Simulation summary

Calculations on the Ag-Au-Zn compound Ag₄Au₅Zn [P2/m] with DFT-HSE06 yield a formation energy of -0.10 eV per atom. Calculations on MoSnPt₃Se₁₀ (molybdenum tin platinum selenide) [P3m1] with r2SCAN+rVV10 yield a formation energy of -0.41 eV per atom. With WC, we obtain for TiPt6Ge6 [P6/mmm] (remark: doubtful: it includes the strain energy of another functional's geometry) a formation energy of -0.24 eV per atom. With DFT (LDA), we obtain for the Hf-Co-In compound Hf₂CoIn [P4/mmm] (FM state) (remark: doubtful: it includes the strain energy of another functional's geometry) a formation energy of -0.29 eV per atom. Calculations on Ag₂TcFCl₅ [I4mm] with SevenNet-0 (machine-learned potential) (remark: doubtful: it relaxed to a cell whose proportions differ from the given one's by over 8%) yield a formation energy of -0.72 eV per atom. With DFT-r2SCAN, we obtain for VWTiHf₂N₅ [Imm2] (remark: doubtful: it includes the strain energy of another functional's geometry) a formation energy of -1.40 eV per atom. With vdW-DF, we obtain for RhTeBr [P3m1] a formation energy of -0.55 eV per atom. Calculations on NaLiGeTeO₆ [R3] with RPA@r2SCAN yield a formation energy of -1.75 eV per atom. With DFT-r2SCAN, we obtain for SnGeSSe3 [P21/m] (remark: doubtful: it includes the strain energy of another functional's geometry) a formation energy of -0.29 eV per atom. With DFT-HSE06, we obtain for CaHgGe [P4/nmm] (remark: doubtful: it includes the strain energy of another functional's geometry) a formation energy of -0.39 eV per atom. Calculations on Ta₄AuC₂As [P6̄m2] with DFT-r2SCAN yield a formation energy of -0.58 eV per atom. With DFT-r2SCAN, we obtain for Hf₄TiC₅ (hafnium titanium carbide) [R3̄m] (remark: doubtful) a formation energy of -1.09 eV per atom. With DFT-r2SCAN, we obtain for SrLa₂RuO₆ (strontium lanthanum ruthenium oxide) [R3̄] a formation energy of -2.84 eV per atom. With DFT-PBEsol, we obtain for Ba2Mg4Au2ZnCd [P4mm] a formation energy of -0.39 eV per atom. With DFT-PBEsol, we obtain for HfTa4W5 [P4/mmm] a formation energy of -0.04 eV per atom. With DFT-HSE06, we obtain for Pt₃S₄ (platinum sulfide) [C2/m] (remark: doubtful: it includes the strain energy of another functional's geometry) a formation energy of -0.18 eV per atom. Calculations on Y₉In₃O₂ (yttrium indium oxide) [P3̄m1] with SOGGA11 (remark: doubtful: it includes the strain energy of another functional's geometry) yield a formation energy of -1.00 eV per atom. With PET-OMAD-S+D3(BJ) (machine-learned potential), we obtain for GaAl₄AsSb₄ [Imm2] a formation energy of -0.08 eV per atom. With r2SCAN+SOC, we obtain for Ba₄Zn₆AlTlSn₈ [I4̄2m] (remark: doubtful: it includes the strain energy of another functional's geometry) a formation energy of -0.44 eV per atom. With RPA@r2SCAN, we obtain for the Ta-Nb-W compound TaNbW₂ [Fm3̄m] a formation energy of -0.07 eV per atom. Calculations on P3Te2S2 [C2/m] with DFT-PBEsol yield a formation energy of 0.15 eV per atom. Calculations on V₂TeSe₆ [P3̄1m] with rev-vdW-DF2 yield a formation energy of -0.38 eV per atom. Calculations on IrPt4Ag3 [P3m1] with DFT-PBEsol yield a formation energy of 0.10 eV per atom. Calculations on GePtS₂Te₂ [P3̄m1] with DFT-r2SCAN (remark: doubtful: it includes the strain energy of another functional's geometry) yield a formation energy of -0.22 eV per atom. Calculations on Ca2InAgTe4 [P2/m] with DFT-r2SCAN yield a formation energy of -0.98 eV per atom. Calculations on the Li-Hg-Bi compound LiHgBi [Cmcm] with DFT (LDA) (remark: doubtful: it includes the strain energy of another functional's geometry) yield a formation energy of -0.22 eV per atom. Calculations on Ta₂TiSi₂C₅ [P3m1] (P3m1 ordered phase, 30% dissimilar pairs) with OFR2 (remark: doubtful: it includes the strain energy of another functional's geometry) yield a formation energy of -0.11 eV per atom. Calculations on MgAg2GeSe4 [Aem2] with DFT-r2SCAN yield a formation energy of -0.46 eV per atom. Calculations on Mn4Ga2GeC [P-3m1] with DFT-r2SCAN yield a formation energy of -0.13 eV per atom. With DFT-r2SCAN, we obtain for BaLa₂PbO₆ (barium lanthanum lead oxide) [R3̄] a formation energy of -2.73 eV per atom. With MS-PBEl, we obtain for the Cu-Ag compound CuAg₇ [I4/mmm] (remark: doubtful: it includes the strain energy of another functional's geometry) a formation energy of 0.05 eV per atom. With DFT-PBEsol, we obtain for ZrNb₃Si₂ (zirconium niobium silicide) [Fmm2] a formation energy of -0.68 eV per atom.